Calculated properties

At the DFT (r2SCAN) level, tetragonal CoPt₃Si₄Y₂ [No. 115] shows a logarithmic derivative of the magnetic moment with respect to volume of 2.01 and a bulk modulus −V(∂P/∂V) of 159 GPa.

According to DFT (r2SCAN), FeCo3 [P4/nmm] has a logarithmic derivative of the magnetic moment with respect to volume of 0.41 and a bulk modulus −V(∂P/∂V) of 202 GPa.